| formula | space group | case | method | remark | maximum zone-center phonon frequency (no LO-TO splitting) [cm⁻¹] |
|---|---|---|---|---|---|
| trigonal Mg4S2SeTe | P3m1 | -2% (0001) biaxial strain | DFT-PBEsol | without LO-TO splitting | 367 |
| C28H16S2 | P21/c | at 6 GPa | HSE06+D3(BJ) | doubtful: the cell isn't fully relaxed; without LO-TO splitting | 3360 |